According to DFT (r2SCAN), Nb3V3As2 [R32] (+1.6% uniaxial strain along [11-20]) has a calculated VBM–CBM gap of 0.0 eV. At the DFT-LDA level, LaNaO6Ru2 [#123] shows a DOS near EF (about ±0.2 eV) of 0.738 states/eV per atom and a largest atomic spin magnetic moment of 0.000 μ_B. At the PET-OMat-S (machine-learned potential) level, As2Ga2InSb [#156] shows a ΔHf of -0.2 eV/atom. At the RPBE level, a sheet of phosphorus (remark: without LO-TO splitting) shows an ω_max(Γ) of 455 cm-1.